{"formula": "RhSi (rhodium monosilicide)", "sg": "No. 62", "case": "Br interstitial migration, kick-out configuration with Br in place of Si at the energy minimum, taken at the highest saddle for 3D migration, with 3 Rh and 3 Si around Br and host Si away from the lattice positions", "xc": "r²SCAN", "net Bader charge of bromine [e]": -0.43, "volume of the Br atom's Bader basin [Å³]": 16.7}
{"formula": "β-Si3N4(0001):F,NH (6.0 and 6.0 nm⁻²)", "case": "Br atom (bonded to Hf; one of 4 alike) of intact adsorbed HfBr4, at a coverage of 0.67/nm²", "xc": "r²SCAN on r²SCAN+rVV10 geometries", "net Bader charge of the bromine atom in the ground state [e]": -0.53, "Bader charge of Br with the core hole (hole charge included) [e]": 0.14, "increase in the adsorbate's Bader electron population with the core hole (an overestimate of the charge transfer)": 0.06, "range of initial-state Br 3d5/2 core-level shifts among like atoms (max − min) [eV]": 0.23}